According to r2SCAN+rVV10 shifted to the HSE06 gap, C21H16N2O (No. 9) has a refractive index in the long-wavelength limit of 1.98, a high-frequency relative permittivity of 3.92, a RI at 589 nm of 2.22, an optical birefringence (λ → ∞) of 0.547, a birefringence (λ = 589 nm) of 0.641 and an absorption threshold for vertical transitions at α = 1 μm⁻¹ of 2.24 eV. According to r2SCAN+rVV10, Na2CeNpTe4 (No. 10) has an absolute value of the spin moment μ_S at the Ce site (SOC included) of 1.05 μB, an absolute value of the spin moment μ_S at the Np site (SOC included) of 3.70 μB and a net spin magnetisation including spin-orbit coupling of 4.88 μB per formula unit. According to DFT-r2SCAN, TaNiB2 (No. 62) has a number of electrons in occupied 5d states per Ta atom of 3.9, a centre of gravity of the occupied Ta 5d states with respect to the Fermi energy of -3.95 eV, a number of electrons in occupied 3d states per Ni atom of 8.7, a centre of gravity of the occupied Ni 3d states with respect to the Fermi energy of -2.80 eV, a number of electrons in occupied 2p states per B atom of 2.7 and a centre of gravity of the occupied B 2p states with respect to the Fermi energy of -5.24 eV. According to DFT-r2SCAN, BaPt3Ge2 (No. 12) has an unscreened free-electron (Drude) plasma energy of 3.42 eV, a smallest principal Drude plasma energy ħω_p of 1.97 eV, a lowest plasmon energy of 12.69 eV, a localised surface plasmon Q factor (−ε_1/ε_2) for 633 nm light of 0.36, an opaque-surface solar absorptance α_sol of 42 % and a T_lum (film thickness 10 nm) of 37 %.